We ran PBEsol on HSE06 geometries on Zn on Hf's site in HfZrO4 (space group Pc) (polar orthorhombic phase, Hf and Zr in alternate (001) planes, charge -1, spin 1/2, about C1 symmetry, nucleus: O with 2 Hf at 2.02 to 2.22 Å and 1 Zr at 2.17 Å, 2.59 Å from the atom with the most spin) (remark: this charge is never the stable one) and found that its ¹⁷O hyperfine coupling (A_xx + A_yy + A_zz)/3 is -9.58 MHz, its ¹⁷O anisotropic HFCC A_aniso (A∥ = A_iso + 2A_aniso) is -18.1 MHz, its oxygen-17 quadrupole coupling constant (QCC) is 1.69 MHz and its N↑ − N↓ in the atom's Voronoi cell is 0.115 electrons.
When the gas-phase abstraction Pt(CH3)3Cp + CH3 → Pt(CH2)(CH3)2Cp + CH4 is calculated with r2SCAN-D4//ωB97X-D3(BJ) (remark: the same calculation in ωB97M-V missed its lab check on transition metals' reaction enthalpies), the enthalpy of reaction at 298 K is -24.5 kJ/mol.
We ran r²SCAN on Re diffusion via vacancies in WSi2 (tungsten disilicide) (space group I4/mmm) (substitutional on the W site, paired with V_W) (remark: this method missed its lab check; may not be converged with the cell's size; a structure wasn't relaxed in its final electronic state; an upper bound) and found that its activation energy for diffusion with a frozen-in vacancy concentration is 7.00 eV.
When an In atom (bonded to 6 O; 2.87 Å from the defect) at an O vacancy holding two H (charge +2; as one H on metal and a hydroxyl; the missing O was bonded to 4 In; nearest metals In at 2.2 Å, In at 2.2 Å, In at 2.5 Å, Zn at 3.0 Å and In at 3.1 Å) in amorphous In-Ga-Zn-O (In:Ga:Zn = 2:1:3) is calculated with r²SCAN (remark: such values missed their lab check, which had only other elements; a learned potential made the glass; includes a lasting rearrangement of the glass), the ¹¹⁵In nuclear quadrupole coupling constant (C_Q) is 225 MHz and the asymmetry η_Q of the quadrupole coupling tensor is 0.04.
We ran LAK on r2SCAN geometries on an O atom (bonded to 1 Ga and 2 Zn; 3.56 Å from the defect) at an O vacancy holding one H (charge +1; as H on metal; the missing O was bonded to 3 Ga; nearest metals Ga at 1.8 Å, Ga at 2.3 Å, Ga at 3.1 Å, Zn at 3.1 Å and Ga at 3.5 Å) in amorphous ternary oxide containing gallium and zinc in a mole ratio of 5 to 1 (remark: such values missed their lab check; a learned potential made the glass; the sign means little, as η is near 1) and found that its electric quadrupole coupling constant C_Q of the O-17 nucleus is -4.68 MHz.
We ran HSE06 on Fe on Ga's site next to interstitial Li in wurtzite GaN (space group P63mc) (charge 0, spin 2, about Cs symmetry, nucleus: Ga with 4 N at 1.91 to 1.96 Å, 3.06 Å from the atom with the most spin, mean of 2 alike) (remark: the isotropic part lacks core polarization) and found that its ⁶⁹Ga A-tensor eigenvalue of least magnitude is 8.21 MHz, its intermediate-magnitude principal value of the ⁶⁹Ga hyperfine tensor is 9.20 MHz and its largest-magnitude principal value of the ⁶⁹Ga hyperfine tensor is 10.9 MHz.
When ZrO2 in the polar orthorhombic Pca2_1 structure with Mg replacing 3.12% of the cations and O vacancies on 1.56% (compensating) and 3.12% (uncompensated) of the O sites (zero stress, single Zr31MgO61 SQS, homogeneous polarization switching via Pbcm, O ions crossing the cation planes) is calculated with r2SCAN+rVV10 (remark: not checked against measurements), the activation barrier for ferroelectric switching is 118.8 meV per formula unit, the energy of the polarization-reversed state with respect to the starting state, for a fixed dopant arrangement is 15.4 meV per formula unit and the ferroelectric polarization P_s along c, half of the total reversal 2P_s is 65.9 μC/cm².
We ran PBE0-D3(BJ)//ωB97X-D3(BJ) on the gas-phase dissociative electron attachment e⁻ + Sc(NMe2)2(OH) → Sc(NMe2)2 + OH⁻ (remark: not checked against measurements) and found that its thermochemical onset at 0 K is 3.78 eV.